Calculated properties

[Boltzmann equation in PET-MAD, on a structure that the potential relaxed and DFT didn't] K2Li2TiSe4 (P42/mcm), temperature: 300: directionally averaged lattice contribution to the thermal conductivity at 300 K (MLFF + BTE) = 0.61 W/mK, BTE-calculated κ_latt in the direction of easiest heat flow at 300 K (ML interatomic potential) = 0.71 W/mK, smallest eigenvalue of κ_lat (ML potential, phonon BTE, T = 300 K) = 0.42 W/mK, MLIP-based Boltzmann-transport lattice thermal conductivity anisotropy (highest/lowest direction) at 300 K = 1.68, orientation-averaged phonon thermal conductivity at 300 K excluding phonon-isotope scattering (BTE with MLIP force constants) = 0.63 W/mK, mean relative phonon linewidth at 300 K (BTE, machine-learning potential) = 5.4 %
[Boltzmann equation in PET-OMAD (on a structure that the potential relaxed and DFT didn't)] HfSeS (P3m1), temperature: 300: directionally averaged lattice contribution to the thermal conductivity at 300 K (MLFF + BTE) = 7.40 W/mK, BTE-calculated κ_latt in the direction of easiest heat flow at 300 K (ML interatomic potential) = 10.70 W/mK, smallest eigenvalue of κ_lat (ML potential, phonon BTE, T = 300 K) = 0.90 W/mK, MLIP-based Boltzmann-transport lattice thermal conductivity anisotropy (highest/lowest direction) at 300 K = 12.39, orientation-averaged phonon thermal conductivity at 300 K excluding phonon-isotope scattering (BTE with MLIP force constants) = 7.40 W/mK, mean relative phonon linewidth at 300 K (BTE, machine-learning potential) = 3.2 %
[Boltzmann equation in PET-MAD, on a structure that the potential relaxed and DFT didn't] CsK2InP2 (C2/m), temperature: 300: directionally averaged lattice contribution to the thermal conductivity at 300 K (MLFF + BTE) = 0.84 W/mK, BTE-calculated κ_latt in the direction of easiest heat flow at 300 K (ML interatomic potential) = 1.05 W/mK, smallest eigenvalue of κ_lat (ML potential, phonon BTE, T = 300 K) = 0.68 W/mK, MLIP-based Boltzmann-transport lattice thermal conductivity anisotropy (highest/lowest direction) at 300 K = 1.53, orientation-averaged phonon thermal conductivity at 300 K excluding phonon-isotope scattering (BTE with MLIP force constants) = 0.84 W/mK, mean relative phonon linewidth at 300 K (BTE, machine-learning potential) = 3.7 %
[Boltzmann equation in PET-MAD (on a structure that the potential relaxed and DFT didn't)] SrZrB2O6 (R-3), temperature: 300: directionally averaged lattice contribution to the thermal conductivity at 300 K (MLFF + BTE) = 4.40 W/mK, BTE-calculated κ_latt in the direction of easiest heat flow at 300 K (ML interatomic potential) = 4.50 W/mK, smallest eigenvalue of κ_lat (ML potential, phonon BTE, T = 300 K) = 4.30 W/mK, MLIP-based Boltzmann-transport lattice thermal conductivity anisotropy (highest/lowest direction) at 300 K = 1.07, orientation-averaged phonon thermal conductivity at 300 K excluding phonon-isotope scattering (BTE with MLIP force constants) = 4.50 W/mK, mean relative phonon linewidth at 300 K (BTE, machine-learning potential) = 2.4 %